Within r2SCAN on HSE06 geometries, the (S_{Si}–B_{Si}) defect complex in diamond cubic Si (Fd-3m) (charge 0, spin 1/2, about C3v symmetry, nucleus: Si with 4 Si at 2.35 to 2.38 Å, 3.79 Å from the atom with the most spin, mean of 6 alike) (remark: probably depends on the cell's size) is found to have an atomic spin population (Voronoi partitioning) of 0.012 electrons.